Simulation summary

At the rev-vdW-DF2 level, subsurface interstitial Cl under the W(100) surface (1.2 Cl atoms/nm², most stable site 2.15 to 4.3 Å deep) (remark: this method missed its lab check on pure metals) shows an energy of absorption per Cl atom from HCl gas, releasing ½ H2 gas (negative for exothermic uptake) of 8.08 eV and an energy difference ΔE with respect to Cl at the surface adsorption site of 10.44 eV.
According to BEEF-vdW on rescaled rev-vdW-DF2 geometries, interstitial oxygen just below the titanium (0001) surface (most stable subsurface site at depths of 2.15 to 4.3 Å, 1.9 O per nm²) (remark: the same calculation in rev-vdW-DF2 missed its lab check on pure metals; magnetic, but relaxed without spin) has an energy of absorption of oxygen with respect to gaseous H2O minus H2 (negative when exothermic) of -3.24 eV and an energy difference ΔE with respect to O at the surface adsorption site of 0.32 eV.
At the BEEF-vdW on rescaled rev-vdW-DF2 geometries level, interstitial Cl beneath the mixed Si/Ti-terminated (131) surface of C54 TiSi2 (a < b < c, areal density 1.4 Cl nm⁻², lowest-energy site between 2.15 and 4.3 Å deep) (remark: the same calculation in rev-vdW-DF2 missed its lab check on pure metals; a host atom moved far off its site; metastable, as a structure with a displaced host atom lies over 1 eV lower) shows an energy of absorption per Cl atom from HCl gas, releasing ½ H2 gas (negative for exothermic uptake) of 4.92 eV and an energy difference ΔE with respect to Cl at the surface adsorption site of 6.85 eV.
According to r2SCAN+rVV10 on rescaled rev-vdW-DF2 geometries, Si-terminated TaSi2(10-12) with subsurface interstitial S (S coverage of 1.0 atoms/nm², most favorable site at most 2.15 Å beneath the surface) (remark: the same calculation in rev-vdW-DF2 missed its lab check on pure metals; a host atom moved far off its site; metastable, as a structure with a displaced host atom lies over 1 eV lower) has an energy of absorption of sulfur with respect to gaseous H2S minus H2 (negative when exothermic) of 3.57 eV and an energy difference ΔE with respect to S at the surface adsorption site of 5.78 eV.
According to BEEF-vdW on rescaled rev-vdW-DF2 geometries, subsurface interstitial O under the Rh(100) surface (1.7 O atoms/nm², most stable site 2.15 to 4.3 Å deep) (remark: the same calculation in rev-vdW-DF2 missed its lab check on pure metals) has an energy of absorption of oxygen with respect to gaseous H2O minus H2 (negative when exothermic) of 3.52 eV and an energy difference ΔE with respect to O at the surface adsorption site of 3.07 eV.
At the BEEF-vdW on rescaled rev-vdW-DF2 geometries level, interstitial B in the subsurface of Al/Co-terminated CoAl(110) (B coverage of 1.5 atoms/nm², most favorable site at most 2.15 Å beneath the surface) (remark: the same calculation in rev-vdW-DF2 missed its lab check on pure metals; run without spin, though it may be magnetic; a host atom moved far off its site) shows a boron absorption energy (gas reference: BH3 minus 3/2 H2, negative for exothermic uptake) of -0.16 eV and an energy difference ΔE with respect to B at the surface adsorption site of 0.52 eV.
According to rev-vdW-DF2, interstitial S in the subsurface of Ni/Si-terminated NiSi(010) (cell axes with b < a < c, 1.7 S/nm², most stable site within the top 2.15 Å) (remark: this method missed its lab check on pure metals; metastable, as a structure with a displaced host atom lies over 1 eV lower) has an energy of absorption of sulfur with respect to gaseous H2S minus H2 (negative when exothermic) of 2.38 eV and an energy difference ΔE with respect to S at the surface adsorption site of 4.29 eV.
At the rev-vdW-DF2 level, subsurface interstitial Cl under the Si-terminated NbSi2(10-12) surface (1.0 Cl atoms/nm², most stable site up to 2.15 Å deep) (remark: this method missed its lab check on pure metals; a host atom moved far off its site; metastable, as a structure with a displaced host atom lies over 1 eV lower) shows an energy of absorption per Cl atom from HCl gas, releasing ½ H2 gas (negative for exothermic uptake) of 5.08 eV.
According to rev-vdW-DF2, interstitial hydrogen just below the ruthenium (10-11) surface (H coverage of 1.5 atoms/nm², most favorable site at most 2.15 Å beneath the surface) (remark: this method missed its lab check on pure metals) has a dissociative absorption energy of gaseous H2 per H atom (negative for exothermic uptake) of 0.47 eV and an energy difference ΔE with respect to H at the surface adsorption site of 1.09 eV.
According to rev-vdW-DF2, Si-terminated IrSi(011) with subsurface interstitial P (cell axes with b < a < c, 1.3 P/nm², most stable site within the top 2.15 Å) (remark: this method missed its lab check on pure metals; a host atom moved far off its site; metastable, as a structure with a displaced host atom lies over 1 eV lower) has a phosphorus absorption energy (gas reference: PH3 minus 3/2 H2, negative for exothermic uptake) of 1.24 eV and an energy difference ΔE with respect to P at the surface adsorption site of 2.23 eV.
At the RPBE on rescaled rev-vdW-DF2 geometries level, interstitial phosphorus just below the platinum (111) surface (most stable subsurface site at depths of 2.15 to 4.3 Å, 2.1 P per nm²) (remark: the same calculation in rev-vdW-DF2 missed its lab check on pure metals; a whole plane shifted sideways, so it may depend on the slab's size) shows a phosphorus absorption energy (gas reference: PH3 minus 3/2 H2, negative for exothermic uptake) of 0.26 eV and an energy difference ΔE with respect to P at the surface adsorption site of 2.23 eV.
According to rev-vdW-DF2, subsurface interstitial O under the Si/Ti-terminated Ti5Si3(0001) surface (2.1 O atoms/nm², most stable site up to 2.15 Å deep) (remark: this method missed its lab check on pure metals) has an energy of absorption of oxygen with respect to gaseous H2O minus H2 (negative when exothermic) of -3.58 eV and an energy difference ΔE with respect to O at the surface adsorption site of -0.38 eV.